Calculated properties

formula	symmetry	case	theory	density of states within about 0.2 eV of the Fermi level [states/eV per atom]	spin polarisation near the Fermi level [%]	largest spin moment on one atom [μB]
CoV	Pm-3m	(110)-oriented surface, 6.1 Å film	PBEsol	1.168	33.79	1.045